[HSE] Sc4FeCo (space group I422): density of electronic states g(E) within roughly 0.4 eV on either side of the Fermi level = 0.720 states/eV per atom
[TASK] SrNiCuSi (space group P63mc): density of electronic states g(E) within roughly 0.4 eV on either side of the Fermi level = 0.376 states/eV per atom
[r²SCAN] La2MnRh2 (space group Immm): density of electronic states g(E) within roughly 0.4 eV on either side of the Fermi level = 0.748 states/eV per atom, electron spin polarization in an energy window around E_F = -23.00 %, maximum site-projected spin moment = 3.997 μ_B
[SCAN] PtPdGe (space group P4/nmm): density of electronic states g(E) within roughly 0.4 eV on either side of the Fermi level = 0.185 states/eV per atom
[GGA-PBEsol] NiPtSi (space group P4/nmm): density of electronic states g(E) within roughly 0.4 eV on either side of the Fermi level = 0.174 states/eV per atom
[WC] Nb3Zn (space group Pm-3n, #223): density of electronic states g(E) within roughly 0.4 eV on either side of the Fermi level = 1.301 states/eV per atom
[r²SCAN] RuSn2 (space group I4/mcm, #140): density of electronic states g(E) within roughly 0.4 eV on either side of the Fermi level = 0.628 states/eV per atom
[GGA-PBEsol] Sc3BiSbTe (space group P2/c), 2 + 2 superlattice: density of electronic states g(E) within roughly 0.4 eV on either side of the Fermi level = 0.425 states/eV per atom
[TASK] cubic perovskite CaNbO3: density of electronic states g(E) within roughly 0.4 eV on either side of the Fermi level = 0.232 states/eV per atom
[r²SCAN] Ti2CoRhCu2 (space group Amm2, #38), superlattice with a 1 + 1 repeat: density of electronic states g(E) within roughly 0.4 eV on either side of the Fermi level = 0.455 states/eV per atom
[GGA-PBEsol] AgInSeS (space group Pc, #7), superlattice with a 2 + 2 repeat: density of electronic states g(E) within roughly 0.4 eV on either side of the Fermi level = 0.172 states/eV per atom
[rMS-RPBEl] Rh2Ag (space group P-3m1): density of electronic states g(E) within roughly 0.4 eV on either side of the Fermi level = 1.196 states/eV per atom
[BEEF-vdW] Ta6AgAu (space group P4/mmm, #123), superlattice with a 1 + 1 repeat: density of electronic states g(E) within roughly 0.4 eV on either side of the Fermi level = 0.905 states/eV per atom, isotropic shear modulus μ (Hill approximation) = 60.69 GPa, E_VRH = 163.1 GPa, elastic modulus C11 = 241.5 GPa, elastic modulus C12 = 165.3 GPa, elastic modulus C13 = 141.7 GPa
[GGA-PBEsol] Y2PtAl (space group Amm2): density of electronic states g(E) within roughly 0.4 eV on either side of the Fermi level = 0.904 states/eV per atom
[PBEsol+SOC] Ta6GaPt (space group Pm-3, #200): density of electronic states g(E) within roughly 0.4 eV on either side of the Fermi level = 1.029 states/eV per atom
[GGA-PBEsol] AgCu2I2Br2 (space group Cmm2), 1 + 1 superlattice (remark: doubtful: the average over energy may be far from the value at the Fermi level itself, and can even change the other way): density of electronic states g(E) within roughly 0.4 eV on either side of the Fermi level = 0.737 states/eV per atom
[HSE] ordered Fe2In0.5Ga0.5 (space group P-3m1, #164), superlattice with a 1 + 1 repeat: density of electronic states g(E) within roughly 0.4 eV on either side of the Fermi level = 0.244 states/eV per atom, electron spin polarization in an energy window around E_F = -5.17 %, maximum site-projected spin moment = 2.879 μ_B
[r2SCAN+SOC] Mg2RuCu (space group P4/mmm, #123): density of electronic states g(E) within roughly 0.4 eV on either side of the Fermi level = 0.454 states/eV per atom
[HSE12+SOC] Hf2HgN (space group P63/mmc, #194): density of electronic states g(E) within roughly 0.4 eV on either side of the Fermi level = 0.240 states/eV per atom
[SCAN+rVV10] CaMgCu2 (space group P4/mmm, #123): density of electronic states g(E) within roughly 0.4 eV on either side of the Fermi level = 0.417 states/eV per atom
[GGA-PBEsol] InBi (space group P2/m), 3 + 3 superlattice (remark: doubtful): density of electronic states g(E) within roughly 0.4 eV on either side of the Fermi level = 0.462 states/eV per atom
[TM] ordered Cd0.5Hg0.5Se (space group P4/nmm, #129), superlattice with a 4 + 4 repeat: density of electronic states g(E) within roughly 0.4 eV on either side of the Fermi level = 0.390 states/eV per atom
[optPBE-vdW] V5Cr (space group Cmmm, #65): density of electronic states g(E) within roughly 0.4 eV on either side of the Fermi level = 1.403 states/eV per atom
[r²SCAN] Fe6RuIr (space group P-3m1, #164), superlattice with a 2 + 2 repeat: density of electronic states g(E) within roughly 0.4 eV on either side of the Fermi level = 1.192 states/eV per atom